r2SCAN+U predicts that IrNiLiO4 (No. 74) has a crystal density of 7.06 g/cm^3.
DFT (r2SCAN) gives CdAgF3 (No. 161) a crystal density of 6.13 g/cm^3, a decomposition energy ΔEd (compound minus competing phases) of 41 meV per atom and a cohesive energy of 3.23 eV per atom.
DFT (r2SCAN) predicts that CdRuYH6 (No. 216) has a crystal density of 6.07 g/cm^3, a cohesive energy of 3.15 eV per atom and a density of states at the Fermi level of 0.46 per eV per atom.
r2SCAN+rVV10 gives BeNa2F4 (No. 121) a crystal density of 2.11 g/cm^3 and a cohesive energy of 4.59 eV per atom. In experiments on BeNa2F4 (orthorhombic, Pnma), the density is 2.47 g/cm³ (298 K).
DFT (r2SCAN) gives BiCsF6 (No. 216) a crystal density of 3.75 g/cm^3, a decomposition energy ΔEd (compound minus competing phases) of 55 meV per atom and a cohesive energy of 3.39 eV per atom.
DFT (r2SCAN) gives TcLiO4 (No. 63) a crystal density of 3.58 g/cm^3, a decomposition energy ΔEd (compound minus competing phases) of 6 meV per atom and a cohesive energy of 4.99 eV per atom.
DFT (r2SCAN) gives BaMg2(PO4)2 (P-3) a crystal density of 3.13 g/cm^3, a decomposition energy ΔEd (compound minus competing phases) of 14 meV per atom and a cohesive energy of 5.63 eV per atom.
r2SCAN+U predicts that IrCrBiO6 (No. 149) has a crystal density of 8.17 g/cm^3.
r2SCAN+U predicts that FeCmO3 (No. 62) has a crystal density of 9.84 g/cm^3 and a decomposition energy ΔEd (compound minus competing phases) of -19 meV per atom.
DFT (PBE) predicts that PtMnSr2O6 (No. 87) has a crystal density of 7.17 g/cm^3, a decomposition energy ΔEd (compound minus competing phases) of 117 meV per atom, a cohesive energy of 4.97 eV per atom and a density of states at the Fermi level of 0.32 per eV per atom.
DFT (PBE) gives NiNbB (No. 63) a crystal density of 7.98 g/cm^3, a decomposition energy ΔEd (compound minus competing phases) of 4 meV per atom, a cohesive energy of 6.59 eV per atom and a density of states at the Fermi level of 0.46 per eV per atom.
DFT (r2SCAN) predicts that MnKH3 (No. 221) has a crystal density of 2.63 g/cm^3, a decomposition energy ΔEd (compound minus competing phases) of 14 meV per atom and a cohesive energy of 2.40 eV per atom.
r2SCAN+U gives LiMnVO4 (Cmcm) a crystal density of 3.71 g/cm^3.
DFT (r2SCAN) predicts that Ag2CsF7 (No. 26) has a crystal density of 4.45 g/cm^3, a decomposition energy ΔEd (compound minus competing phases) of 19 meV per atom and a cohesive energy of 2.87 eV per atom.
DFT (r2SCAN) predicts that FeCu4LiO8 (No. 216) has a crystal density of 5.35 g/cm^3, a decomposition energy ΔEd (compound minus competing phases) of 4 meV per atom and a cohesive energy of 4.18 eV per atom.
DFT (r2SCAN) predicts that BaFe3GaS7 (P1) has a crystal density of 3.67 g/cm^3, a decomposition energy ΔEd (compound minus competing phases) of 66 meV per atom and a cohesive energy of 4.21 eV per atom.
r2SCAN+U gives MoGaO3 (No. 148) a crystal density of 6.56 g/cm^3 and a decomposition energy ΔEd (compound minus competing phases) of 17 meV per atom.
r2SCAN+rVV10 gives TcMoN10Cl4 (No. 8) a crystal density of 2.78 g/cm^3, a decomposition energy ΔEd (compound minus competing phases) of 39 meV per atom, a cohesive energy of 4.52 eV per atom and a density of states at the Fermi level of 0.13 per eV per atom.
r2SCAN+rVV10 gives Mn3NiLa4O12 (No. 2) a crystal density of 6.91 g/cm^3, a decomposition energy ΔEd (compound minus competing phases) of 0 meV per atom, a cohesive energy of 6.32 eV per atom and a density of states at the Fermi level of 0.07 per eV per atom.
DFT (r2SCAN) predicts that Cd2AuDy2Ge3 (No. 194) has a crystal density of 9.01 g/cm^3 and a density of states at the Fermi level of 0.24 per eV per atom.
DFT (r2SCAN) predicts that RhPrAs (No. 109) has a crystal density of 8.21 g/cm^3, a decomposition energy ΔEd (compound minus competing phases) of 11 meV per atom and a density of states at the Fermi level of 0.50 per eV per atom.
r2SCAN+rVV10 predicts that FeIn2O5H (No. 156) has a crystal density of 6.01 g/cm^3, a decomposition energy ΔEd (compound minus competing phases) of 37 meV per atom and a cohesive energy of 4.68 eV per atom.
DFT (PBE) predicts that Mn2La2I (No. 127) has a crystal density of 6.53 g/cm^3, a decomposition energy ΔEd (compound minus competing phases) of 490 meV per atom, a cohesive energy of 3.46 eV per atom and a density of states at the Fermi level of 1.17 per eV per atom.
DFT (r2SCAN) predicts that LiScS2O8 (No. 84) has a crystal density of 2.39 g/cm^3 and a cohesive energy of 5.01 eV per atom.
DFT (r2SCAN) gives Cr3KS5 (No. 11) a crystal density of 3.39 g/cm^3, a decomposition energy ΔEd (compound minus competing phases) of 16 meV per atom and a cohesive energy of 4.06 eV per atom.
DFT (r2SCAN) predicts that OsNaO3 (No. 227) has a crystal density of 6.63 g/cm^3 and a cohesive energy of 4.92 eV per atom.
DFT (PBE) gives LaKH3 (No. 129) a crystal density of 3.58 g/cm^3, a decomposition energy ΔEd (compound minus competing phases) of 175 meV per atom, a cohesive energy of 2.67 eV per atom and a density of states at the Fermi level of 0.46 per eV per atom.
DFT (PBE) predicts that TaNdON2 (No. 62) has a crystal density of 9.36 g/cm^3 and a decomposition energy ΔEd (compound minus competing phases) of 4 meV per atom.
r2SCAN+rVV10 gives CuPt-ordered In2AsP (R3m) a crystal density of 5.20 g/cm^3, a decomposition energy ΔEd (compound minus competing phases) of 6 meV per atom and a cohesive energy of 3.33 eV per atom.
DFT (PBE) predicts that tetragonal InTlTe2 (No. 140) has a crystal density of 6.87 g/cm^3 and a cohesive energy of 2.66 eV per atom.
r2SCAN+rVV10 predicts that AuKSe2 (No. 127) has a crystal density of 6.09 g/cm^3, a decomposition energy ΔEd (compound minus competing phases) of -54 meV per atom and a cohesive energy of 3.22 eV per atom.
r2SCAN+U gives InMnO3 (No. 62) a crystal density of 6.66 g/cm^3 and a decomposition energy ΔEd (compound minus competing phases) of 59 meV per atom.